When CuBr(110) with a MnIr(110) overlayer is calculated with r²SCAN+rVV10 (remark: this method failed a lab check: work of separation), the work of interfacial separation is 2.20 J m-2. We ran r2SCAN meta-GGA on platinum containing dissolved indium at 850 kelvin and found that its lowest site segregation energy ΔE_seg is -0.440 eV and its excess volume per solute atom is 3.463 Å^3. When an a-Zn0.7Ti0.3O1.11N0.12/MoTe2 monolayer stack is calculated with dielectric-dependent PBE0 (remark: a learned potential made the glass; this method failed its lab check), the theoretical gate dielectric bandgap is 3.948 eV. We ran r²SCAN+rVV10 on La3TaO7(001) with a ScS(100) overlayer (remark: this method failed a lab check: work of separation) and found that its work of interfacial separation is 1.54 J m-2. When Li in hcp Co at 550 K is calculated with r2SCAN meta-GGA, the grain-boundary segregation free energy ΔG_seg is -0.170 eV, the lowest site segregation energy ΔE_seg is -0.296 eV and the excess volume per solute atom is 0.586 Å^3. We ran r²SCAN with HSE06 band edges on a Nb3La gate on a-ZrO2 (remark: a learned potential made the glass; doubtful) and found that its p-type SBH is 4.331 eV. When C replacing Ge or Si at the interface between Ge and the Si(110) substrate (1.59×10¹⁴ per cm²) is calculated with r2SCAN meta-GGA, the relative energy E_rel on an interior Ge lattice site (main interface site taken as zero) is 0.29 eV. We ran r2SCAN meta-GGA on the AuGa–6H-SiC(0001) interface and found that its interfacial energy is 1.53 J m-2. We ran r²SCAN+rVV10 with HSE06 band edges on MoSSe monolayer (Se side down) in contact with TiC(100) (remark: this method failed a lab check: a barrier's change between two contacts, against spectra) and found that its n-type SBH is 0.93 eV and its p-type SBH is 1.017 eV. When Fm-3m ZrO2(111) on R-3m RbLaS2(0001) is calculated with r²SCAN+rVV10, the work of interfacial separation is 0.21 J m-2, the minimum distance across the interface d_min is 3.06 angstrom and the interfacial dipole is 0.61 eV. We ran r²SCAN+rVV10 with HSE06 band edges on a ferroelectric orthorhombic ZrO2(210)/Zn2PN3(100) heterostructure and found that its valence band offset Ev(ZrO2) − Ev(Zn2PN3) is -1.59 eV and its conduction band offset Ec(ZrO2) − Ec(Zn2PN3) is -0.30 eV. When TiN(001) on LaAlO3(10−10) (rhombohedral perovskite structure) is calculated with r²SCAN+rVV10 with HSE06 band edges, the n-type SBH is 0.96 eV. When a-SiO2/largely crystalline HfO2 with a layer of (Ca,Ta)Ox, Ca:Ta = 50:50 is calculated with r2SCAN meta-GGA (remark: a learned potential made the glass), the ΔVt is -0.554 V, the change in thickness on adding the layer is 2.714 angstrom and the energy per cation relative to the crystalline oxide is -0.331 eV. When the MgAg–AlGaN2(0001) interface is calculated with r²SCAN with HSE06 band edges (remark: this method failed its lab check), the n-type SBH is 2.26 eV and the p-type SBH is 1.92 eV. We ran r2SCAN meta-GGA on the ErS–CdS(0001) interface and found that its interfacial energy is -1.27 J m-2. When P63/mmc ZrNi3(10-11) on Fm-3m BaSe(100) is calculated with r²SCAN+rVV10 (remark: this method failed a lab check: work of separation), the work of interfacial separation is 1.42 J m-2.